First-principles data

YScMn$_{2}$CSi$_{2}$ (Cm), (010) surface, 5.5 Å film | hybrid DFT (HSE06) | calculated VBM–CBM gap 0.00 eV
PbCO$_{2}$Cl (C2/m), (110) surface, 8.3 Å film | hybrid DFT (HSE06) | calculated VBM–CBM gap 4.51 eV
BaY$_{2}$O$_{2}$ (I4/mmm), (100) surface, 7.9 Å film | DFT (LDA) | calculated VBM–CBM gap 0.00 eV
C4N2H12Cl (P21/c) | revM11 | calculated VBM–CBM gap 11.13 eV
MnTiF$_{6}$ (manganese(II) hexafluorotitanate) (Fm$\bar{3}$m), (001) surface, 4.0 Å film | r2SCAN+rVV10 | calculated VBM–CBM gap 1.96 eV
HgVO$_{3}$ (P$\bar{1}$), nanosheet, 1 layer | EV93 | calculated VBM–CBM gap 2.43 eV
TiP$_{2}$O$_{6}$F$_{2}$ (P$\bar{3}$) | rVV10 | calculated VBM–CBM gap 3.05 eV
Fe3Ni2Pd3 (Cmmm) | optPBE-vdW | calculated VBM–CBM gap 0.00 eV
VNi$_{2}$Al (P4/mmm), (110) surface, 9.3 Å film | hybrid DFT (HSE06) | calculated VBM–CBM gap 0.00 eV; vs expt.: bulk VNi2Al (Heusler, Fm-3m): band gap = 0 eV (a metal, no gap)
NiRe$_{2}$O$_{8}$ (nickel perrhenate) (P$\bar{3}$m1), nanosheet, 2 layers | rMS-RPBEl | calculated VBM–CBM gap 2.65 eV
K2Pd3Te4 (Fmmm), (001) surface, 13.5 Å film | hybrid DFT (HSE06) | calculated VBM–CBM gap 1.08 eV
Ag$_{4}$In$_{4}$Te$_{3}$Se$_{5}$ (P1) | hybrid DFT (HSE06) | calculated VBM–CBM gap 1.05 eV
Cs$_{2}$Ga$_{2}$As$_{2}$O, (110) surface slab, about 8 Å thick (on the ordered crystal's own axes), with Rb for the outermost Cs | hybrid DFT (HSE06) | calculated VBM–CBM gap 1.90 eV
Mg$_{2}$Cd$_{3}$SeTe$_{4}$ (R3m) | hybrid DFT (HSE06) | calculated VBM–CBM gap 1.49 eV
InGaAsSb (P3m1) | DFT (r2SCAN) (remark: doubtful: the gap is so narrow that the bands may be crossed or inverted) | calculated VBM–CBM gap 0.11 eV
La2YNi2B2N3 (I4/mmm), (100) surface, 5.5 Å film | hybrid DFT (HSE06) | calculated VBM–CBM gap 0.00 eV